{"formula": "monoclinic PdK2O3", "sg": "#12", "xc": "HSE06", "E_f [eV/atom]": -0.81}
{"formula": "monoclinic MoW2Nb3", "sg": "#10", "xc": "PET-OMat-S (machine-learned potential)", "E_f [eV/atom]": -0.04}
{"formula": "Zr3PtGa5", "sg": "P-62m", "xc": "PET-OMat-S (machine-learned potential)", "E_f [eV/atom]": -0.65}
{"formula": "cubic InAuZr", "sg": "#216", "xc": "SCAN", "E_f [eV/atom]": -0.83}
{"formula": "tetragonal Hg2SnSiBi4", "sg": "#82", "xc": "LDA", "remark": "doubtful: it includes the strain energy of another functional's geometry", "E_f [eV/atom]": 0.20}
{"formula": "trigonal Cd3HgS2Te2", "sg": "#156", "xc": "SCAN", "remark": "doubtful: it includes the strain energy of another functional's geometry", "E_f [eV/atom]": -0.48}
{"formula": "orthorhombic Zr3CN2", "sg": "#71", "xc": "PBEsol", "E_f [eV/atom]": -1.64}
{"formula": "trigonal WTa7N8", "sg": "#164", "xc": "r2SCAN", "E_f [eV/atom]": -0.97}
{"formula": "tetragonal ZnPtSr2N", "sg": "#123", "xc": "PBEsol", "E_f [eV/atom]": -0.47}
{"formula": "orthorhombic AuGa2InAs4", "sg": "#25", "xc": "PBEsol", "E_f [eV/atom]": -0.10}
{"formula": "tetragonal KScTe2", "sg": "#113", "xc": "r2SCAN", "E_f [eV/atom]": -1.23}
{"formula": "cubic Nb2Ti6CN", "sg": "#225", "xc": "vdW-DF3-opt2", "E_f [eV/atom]": -0.57}